DFT results

Within PBEsol, ScTiSnN (P63mc) is found to have an elastic modulus C33 of 265.7 GPa, an elastic modulus C44 of 92.67 GPa, a Poisson's ratio from the Hill-averaged bulk and shear moduli of 0.229, a polycrystalline longitudinal sound velocity of 6.448 km s⁻¹, a vt (polycrystal) of 3.822 km s⁻¹ and a Debye temperature from elastic constants of 509.0 K.
Within PET-OMat-S (machine-learned potential), Cs2Li3NaRb2S4 (Fmm2) is found to have a volume of 26.8 A^3/atom.
BeCu2SnTe4 (I-4) was studied in r2SCAN (remark: doubtful: the gap is so narrow that the bands may be inverted), where its electron effective mass m* equals 0.19 mₑ.
Within HSE06, ordered CuS0.5Te0.5 (P-4m2) is found to have a lowest zone-center optical phonon frequency (negative if imaginary) of 71.23 cm⁻¹.
Within PBEsol, LaGa2Ge2 (I4/mmm) is found to have a ħω_p (directional average) of 6.276 eV, a Drude plasma frequency for light polarized in the basal plane of 7.400 eV, an intraband plasma frequency ωp (E ∥ c) of 2.941 eV, a product of resistivity and electron mean free path, averaged over directions of 12.30 10⁻¹⁶ Ω m², a ρλ perpendicular to the c-axis of 9.327 10⁻¹⁶ Ω m² and a c-axis resistivity–mean free path product of 34.02 10⁻¹⁶ Ω m².
CaNi2Zn2 (I4/mmm) was studied in r2SCAN, where its ΔEf equals -0.18 eV per atom.
K2Li2Se4Zr (C2/m) was studied in PET-OMat-S (machine-learned potential), where its Voigt–Reuss–Hill shear modulus equals 18.61 GPa, its Young's modulus (Voigt–Reuss–Hill average) equals 46.29 GPa, its Poisson's ratio from the Hill-averaged bulk and shear moduli equals 0.244, its polycrystalline longitudinal sound velocity equals 3.858 km s⁻¹, its vt (polycrystal) equals 2.245 km s⁻¹ and its Debye temperature from elastic constants equals 253.8 K.
AlIn2Mg (I-4m2) (+3% biaxial strain in the (001) plane, other dimensions held) was studied in LAK, where its near-Fermi-level density of states (DOS, window half-width ≈ 0.2 eV) equals 0.391 states/eV per atom, its mean magnitude of the group velocity on the Fermi surface equals 12.70 10⁵ m/s and its half-trace of the in-plane stress tensor (compression negative) equals 2.739 GPa.
Ba2LaNbO6 (R-3) was studied in LDA, where its calculated smallest valence-to-conduction band gap at the same k-point equals 3.228 eV.
Within HSE06, ordered Hg0.25Zn0.75S (Cm) (at 0.5 GPa) is found to have a cell length a of 14.50 Å, a length of lattice vector b of 3.898 Å, a lattice constant c of 6.780 Å, a volumetric mass density of 5.135 g/cm^3, a mean nearest-neighbour distance of 2.369 Å and a smallest first-neighbour distance of mercury of 2.505 Å.
Within PBEsol, AgLiSe3SiTeZn (P1) is found to have a bulk modulus K of 45 GPa.
β-bismuth tetratitanate (+1% uniaxial strain along [010], other dimensions held) was studied in PBEsol, where its lowest zone-center optical phonon frequency (negative if imaginary) equals -43.38 cm⁻¹.
F5Se2Si (C2/m) (+1.5% shear strain between [100] and [010]) was studied in HSE06+D3(BJ), where its calculated bandgap equals 0.00 eV.
ordered Mg0.75Zn0.25O (P-6m2) was studied in r2SCAN, where its lattice thermal conductivity at 300 K, averaged over x, y and z equals 31.15 W/(m·K), its phonon thermal conductivity κph in the plane normal to c at 300 K equals 27.21 W/(m·K), its lattice thermal conductivity in the c direction at 300 K equals 39.02 W/(m·K) and its average κL at 300 K (isotopically pure) equals 32.45 W/(m·K).
Within optB88-vdW, F8MgNbO2V (Cm) (remark: doubtful: it includes the strain energy of another functional's geometry) is found to have a ΔEf of -3.18 eV per atom.
Within HSE06, Br4Rb2Te (I4/mmm) is found to have a calculated smallest valence-to-conduction band gap at the same k-point of 2.865 eV.